vdW-DF-cx gives a neutral Ba-on-La antisite in Ba3LaAg4 in P4/mmm (32-atom cell, from the pure elements) (remark: doubtful: it includes the strain energy of another functional's geometry) a formation energy E_f of -0.13 eV. PET-OMat-S+D3(BJ) (machine-learned potential) predicts that a neutral Hg vacancy in Ag2HgI4 in I-4 (35-atom cell, from the pure elements) has a formation energy E_f of 1.74 eV. DFT-HSE06 gives a neutral missing Ag atom (v(Ag)) (site 1 of 3) in monoclinic LaAg6Al6 in C2/m, no. 12 (26-atom cell, from the pure elements) (remark: doubtful: it includes the strain energy of another functional's geometry) a formation energy E_f of 0.72 eV. r2SCAN+D3(BJ) predicts that a neutral Te antisite on the Se site (Te(Se)) (site 2 of 5) in monoclinic ordered In0.5Ga0.5Se0.625Te0.375 in Pm, no. 6 (32-atom cell, from the pure elements) has a formation energy E_f of 0.49 eV.